DFT results

r2SCAN run on La4PtSn3 (space group #25) finished: formation energy = -0.95 eV atom⁻¹
r2SCAN run on CeNi2Sn2 (space group #129) finished: formation energy = -0.54 eV atom⁻¹
r2SCAN run on LaScO2Se (space group #63) finished: formation energy = -3.27 eV atom⁻¹
r2SCAN run on Zr5Ga4 (space group #193) finished: formation energy = -0.62 eV atom⁻¹
r2SCAN run on ScPdPt (space group Cmcm) finished: formation energy = -1.04 eV atom⁻¹
r2SCAN run on CaLaY2In4 (space group #166) finished: formation energy = -0.60 eV atom⁻¹
r2SCAN run on Er6Co30P19 (space group #174) finished: formation energy = -0.78 eV atom⁻¹
r2SCAN+rVV10 run on K2PbCu2Br6 (space group #12) finished: formation energy = -1.08 eV atom⁻¹
r2SCAN+rVV10 run on LiBiUS4 (space group #74) finished: formation energy = -1.24 eV atom⁻¹
r2SCAN run on Mg6PtBi2 (space group #189) finished: formation energy = -0.43 eV atom⁻¹
r2SCAN run on NbIn (space group #139) finished: formation energy = -0.05 eV atom⁻¹
r2SCAN run on Ac2AgO4 (space group #139) finished: formation energy = -2.71 eV atom⁻¹
r2SCAN run on SrLaMgIn (space group #216) finished: formation energy = -0.36 eV atom⁻¹
r2SCAN+U run on Li2CoF5 (space group #15) finished: formation energy = -2.68 eV atom⁻¹
r2SCAN run on NbFe4Al (space group #216) finished: formation energy = -0.14 eV atom⁻¹
r2SCAN run on NaCu2AsS4 (space group #121) finished: formation energy = -0.47 eV atom⁻¹